At the r²SCAN+rVV10//rev-vdW-DF2 level, CH₃CCH adsorbed at the (011) face of PtSi with Si termination (axis convention b < a < c) (remark: the same calculation in rev-vdW-DF2 missed its lab check) shows an adsorption energy ΔE_ads (exothermic negative) of -2.55 eV and an E_form using CH₄ gas and H₂ gas as references of 2.76 eV.
At the HSE06-D3//r²SCAN+rVV10 level, AlMe3 adsorbed on Si(111), with one OH on each top Si atom (coverage 0.87 per nm², intact) (remark: not checked against measurements; an idealized termination; counts from the monomer, though the vapour can be largely dimers) shows an adsorbate binding energy E_b (more negative = stronger binding) of -1.15 eV.
According to HSE06-D3//r²SCAN+rVV10, NF₃-adsorbed hydroxylated anatase TiO₂ (001) surface, 4.7 terminal OH groups/nm² (coverage 0.78 per nm², intact) (remark: not checked against measurements; the real surface's reconstruction is left out; at best metastable, as a reacted form is lower in r2SCAN+rVV10) has an adsorbate binding energy E_b (more negative = stronger binding) of -0.19 eV.
According to rev-vdW-DF2, N₂O adsorbed on the clean Cu(111) surface (coverage 1.14 per nm², intact) (remark: the same calculation in r2SCAN+rVV10 missed its lab check; at best metastable, as a reacted form is lower in r2SCAN+rVV10) has an adsorbate binding energy E_b (more negative = stronger binding) of -0.15 eV.